{"compound": "BN", "space_group": "Fmm2", "system": "-0.5% biaxial strain in the (010) plane", "method": "rev-vdW-DF2", "maximum distance from N to its first-shell neighbors [Å]": 1.443, "strain along the (010) plane normal [%]": -0.038}